Calculated properties

Ti4NbC3N2 (space group R-3m), V substituting for Ti (site 1 of 2), 1 in 16
functional: r2SCAN
energy of substitution: 1.40 eV

hexagonal ditungsten trinitride, P atom occupying a N lattice site (P_{N}) (3-fold site), 1 out of 24
functional: vdW-DF-C09
remark: doubtful: it includes the strain energy of another functional's geometry
energy of substitution: 0.17 eV

CuZnBi, Se substituting for Bi in a sheet, 1 in 8
functional: SevenNet-0 (machine-learned potential)
energy of substitution: -0.61 eV

RuSn2 (space group I4/mcm), W atom occupying a Sn lattice site (W_{Sn}), 1 out of 16
functional: optB88-vdW
remark: doubtful: it includes the strain energy of another functional's geometry
energy of substitution: 1.56 eV

SnGeSi4 (space group Pm), P substituting for Si (site 4 of 8), 1 in 16
functional: HSE06
remark: doubtful: it includes the strain energy of another functional's geometry
energy of substitution: 0.58 eV

rock-salt lead monoselenide (space group Fm-3m), Be atom occupying a Pb lattice site (Be_{Pb}), 1 out of 16
functional: PBEsol
energy of substitution: 0.56 eV

G-phase MnAl12, In atom occupying an Al lattice site (In_{Al}), 1 out of 24
functional: r2SCAN
energy of substitution: 0.73 eV

hafnium triselenide (HfSe3) (space group P21/m), Ge atom occupying a Se lattice site (Ge_{Se}) (site 1 of 3), 1 out of 24
functional: BEEF-vdW
remark: doubtful: it includes the strain energy of another functional's geometry
energy of substitution: 1.78 eV

Ba2Ag4InSn3 (space group C222), Ge atom occupying a Sn lattice site (Ge_{Sn}) (5-fold site), 1 out of 9
functional: LDA
remark: doubtful: it includes the strain energy of another functional's geometry
energy of substitution: 0.09 eV

Mg3Y2Si3N8 (space group Pm), Sn atom occupying a Si lattice site (Sn_{Si}) (site 2 of 2), 1 out of 6
functional: PBEsol
energy of substitution: 3.63 eV

Ir3Pt (space group P4/mmm), Ni substituting for Pt, 1 in 8
functional: r²SCAN+rVV10
energy of substitution: 0.04 eV

MgCu2SiSe4 (space group Pmn21), Be atom occupying a Cu lattice site (Be_{Cu}), 1 out of 8
functional: r2SCAN
energy of substitution: 0.85 eV

Sc2GaAl3N6 (space group P4mm), Ca atom occupying a Sc lattice site (Ca_{Sc}) (site 1 of 2), 1 out of 8
functional: HSE06
remark: doubtful: it includes the strain energy of another functional's geometry
energy of substitution: 5.29 eV

CaLaAgSi3 (space group Fmmm), Ga substituting for Si (site 1 of 2), 1 in 12
functional: HSE06
energy of substitution: -0.04 eV

Sr3Au4Cu2 (space group C2/m), Mn atom occupying a Cu lattice site (Mn_{Cu}), 1 out of 6
functional: BEEF-vdW
remark: doubtful: it includes the strain energy of another functional's geometry
energy of substitution: 0.92 eV

TiPd9Al2 (space group P4/mmm), Ag substituting for Pd (site 3 of 4), 1 in 36
functional: HSE06
energy of substitution: 0.40 eV

FeAlGe (space group P42/mmc), Cu atom occupying a Fe lattice site (Cu_{Fe}), 1 out of 8
functional: MACE-MPA-0 (machine-learned potential)
remark: doubtful
energy of substitution: 0.52 eV

K2NiF4-type calcium orthosilicate (space group I4/mmm), Ag atom occupying a Ca lattice site (Ag_{Ca}), 1 out of 10
functional: OFR2
energy of substitution: 7.26 eV

Bi2Sb2Te3 (space group R-3m), As substituting for Bi, 1 in 8
functional: MS1
remark: doubtful: it includes the strain energy of another functional's geometry
energy of substitution: 0.11 eV

yttrium tetraboride (YB4) (space group P4/mbm), Lu atom occupying an Y lattice site (Lu_{Y}), 1 out of 8
functional: LDA
remark: doubtful: it includes the strain energy of another functional's geometry
energy of substitution: 0.41 eV

beta-GaS (space group P63/mmc), Te substituting for S, 1 in 16
functional: HSE06+D3(BJ)
remark: doubtful: it includes the strain energy of another functional's geometry
energy of substitution: 1.28 eV

Mg2ScNbO6 (space group R3), Ru atom occupying a Nb lattice site (Ru_{Nb}), 1 out of 4
functional: r²SCAN+D3(BJ)
energy of substitution: 6.75 eV

HfZr3Sb2As2 (space group P3m1), Bi atom occupying an As lattice site (Bi_{As}) (next to 6 Zr), 1 out of 8
functional: r²SCAN+SOC
energy of substitution: 2.56 eV

YZnSn (space group P63/mmc), Lu atom occupying an Y lattice site (Lu_{Y}) (next to 6 Zn), 1 out of 12
functional: r2SCAN
energy of substitution: 0.38 eV